DFT results

gaseous V(iPr)Cl3, name: trichloro(isopropyl)vanadium by binary-encounter-Bethe (BEB) theory on Hartree-Fock orbitals with an ωB97M-V threshold (remark: not checked against measurements; Hartree-Fock's electronic state may differ from DFT's) => electron-impact total ionization cross section (TICS) at 10 eV 0.338 Å², electron-impact total ionization cross section (TICS) at 12 eV 0.910 Å², electron-impact total ionization cross section (TICS) at 15 eV 2.81 Å², electron-impact total ionization cross section (TICS) at 20 eV 7.36 Å², electron-impact total ionization cross section (TICS) at 30 eV 13.7 Å², electron-impact total ionization cross section (TICS) at 50 eV 19.1 Å²
gaseous FeCl(CO), name: carbonylchloroiron by binary-encounter-Bethe (BEB) theory on Hartree-Fock orbitals with an ωB97M-V threshold (remark: not checked against measurements; Hartree-Fock's electronic state may differ from DFT's) => electron-impact total ionization cross section (TICS) at 10 eV 0.0839 Å², electron-impact total ionization cross section (TICS) at 12 eV 0.225 Å², electron-impact total ionization cross section (TICS) at 15 eV 1.08 Å², electron-impact total ionization cross section (TICS) at 20 eV 2.80 Å², electron-impact total ionization cross section (TICS) at 30 eV 5.47 Å², electron-impact total ionization cross section (TICS) at 50 eV 7.83 Å²